- Ni<sub>2</sub>CuAgO<sub>4</sub> (No. 187): r²SCAN energy of formation -0.9 eV per atom